Simulation summary

- amorphous InGaZnO<sub>4</sub> (a-InGaZnO<sub>4</sub>), Ga atom (bonded to 5 O; 2.33 Å from the defect) at an O vacancy holding two H (charge +2; as one H on metal and a hydroxyl; the missing O was bonded to 1 In and 2 Ga; nearest metals Ga at 1.9 Å, Ga at 2.1 Å, In at 2.3 Å, Zn at 2.9 Å and Zn at 3.1 Å): DFT-r2SCAN (remark: such values missed their lab check; a learned potential made the glass; includes a lasting rearrangement of the glass; the sign means little, as η is near 1) quadrupole coupling C_Q of ⁷¹Ga -13.5 MHz, field-gradient asymmetry η 0.94